r2SCAN predicts that BaCuGa2 (space group Cmcm, No. 63) has a mean density of states in a window of roughly ±0.2 eV centred on EF of 0.437 states/eV per atom, a Voigt–Reuss–Hill shear modulus of 28.68 GPa, an aggregate Young's modulus Y (VRH) of 72.76 GPa, a Hill-averaged Poisson ratio of 0.268, a longitudinal sound velocity vl (polycrystalline) of 3.826 km s⁻¹ and a transverse sound velocity vt of the polycrystalline aggregate of 2.153 km s⁻¹.

r2SCAN predicts that TaNbAsP (space group P1) has a cell length a of 3.409 angstrom, a unit-cell edge length b of 6.272 angstrom and a unit-cell parameter c of 6.742 angstrom.